DFT results

Experiment gives Fe2C (ε) a saturation moment per atom of 1.15 μB. We ran PBEsol on Fe2C (Pnnm) and found that its total magnetic moment per atom is 0.99 μ_B/atom. When monoclinic Ca2ZnCdP2 (Cm, no. 8) (1 + 1 superlattice) is calculated with r²SCAN, the median energy of optical transitions is 3.643 eV. When TaIr (P4/mmm) is calculated with vdW-DF-C09, the DOS near EF (about ±0.4 eV) is 0.750 states/eV per atom. When rhombohedral Ta3Nb3Te2 (R32, no. 155) (1 + 1 superlattice) is calculated with HSEsol, the DOS near EF (about ±0.4 eV) is 0.401 states/eV per atom. We ran SOGGA on hexagonal AuIn2 (P63/mmc, no. 194) and found that its DOS near EF (about ±0.4 eV) is 0.372 states/eV per atom. We ran SG4 on tetragonal NbRu and found that its DOS near EF (about ±0.4 eV) is 1.119 states/eV per atom. We ran r²SCAN on a 2D form of Sc2Se3 (remark: doubtful: it includes the strain energy of another functional's geometry) and found that its formation energy per atom is -1.90 eV/atom. When Ca2MgBeSb2H2 (P3m1) (1 + 1 superlattice) is calculated with PBEsol, the mean high-frequency relative permittivity is 10.55 and the zero-frequency electronic refractive index (directional average) is 3.248. We ran EAM (force field) on orthorhombic FeCo2Ni2Pt (Amm2, no. 38) (1 + 1 superlattice) and found that its Debye characteristic temperature from elastic data is 329.8 K. We ran PET-OMat-S (machine-learned potential) on tetragonal WFePt2 (P4/mmm, no. 123) and found that its elastic stiffness coefficient c44 is 124.1 GPa, its Poisson's ratio (Voigt–Reuss–Hill average) is 0.282, its polycrystalline P-wave velocity is 4.618 km/s, its vt (polycrystal) is 2.545 km/s and its Debye characteristic temperature from elastic data is 343.6 K. As measured, InAs (zincblende, F-43m) has a bulk modulus of 60 GPa. When wurtzite InAs is calculated with PBEsol, the bulk modulus B is 55 GPa. We ran HSEsol on orthorhombic TiCoGe (Pnma, no. 62) and found that its V/N is 13.1 Å3/atom. When tetragonal HfTiCu3 (P4mm, no. 99) (1 + 1 superlattice) is calculated with SevenNet-0 (machine-learned potential), the V/N is 14.9 Å3/atom. We ran PET-MAD-S 1.6 (machine-learned potential) on Pd3Ag2Sb (Cmmm) and found that its formation energy per atom is -0.24 eV/atom. When rhombohedral Ba4Pt2CuAu (R3m, no. 160) (2 + 2 superlattice) is calculated with PET-OMat-S (machine-learned potential), the V/N is 39.6 Å3/atom. When Ca2LiCdGa6 (P-4m2) (1 + 1 superlattice) is calculated with PBEsol, the V/N is 19.7 Å3/atom.